Calculated properties

ZrNiCuAl in F-43m
functional: HSE06
calculated band gap: 0.00 eV

Ir3Rh in P4/mmm
functional: LDA
calculated band gap: 0.00 eV

LaInTe in P4/nmm
functional: PBEsol
remark: without LO-TO splitting
highest zone-center phonon frequency: 159 cm⁻¹

PtIn2 in Fm-3m, +3% shear strain between [110] and [001]
functional: PBEsol
lowest optical phonon at the zone centre (negative if imaginary): 134.8 cm⁻¹

InGa4P5 in I-4
functional: GFN1-xTB (tight binding)
shear modulus (Hill average): 37.97 GPa
Young's modulus (Hill average): 96.87 GPa
elastic constant C11: 114.3 GPa
elastic constant C12: 46.08 GPa
elastic constant C13: 54.94 GPa
elastic constant C33: 107.3 GPa

FrGaO2 in I-42d, same cell size and shape as FrInO2
functional: PET-MAD-S 1.6+D3(BJ) (machine-learned potential)
remark: doubtful; without LO-TO splitting
highest zone-center phonon frequency: 696 cm⁻¹

Al2Tl2SSe3 in P3m1
functional: PBEsol
elastic constant C44: 28.31 GPa
Poisson's ratio (Hill average): 0.266
longitudinal speed of sound in a polycrystal: 3.758 km/s
transverse speed of sound in a polycrystal: 2.122 km/s
elastic Debye temperature: 249.4 K

KBSiS4 in I-4
functional: PBEsol
elastic constant C33: 50.52 GPa
elastic constant C44: 3.70 GPa
Poisson's ratio (Hill average): 0.385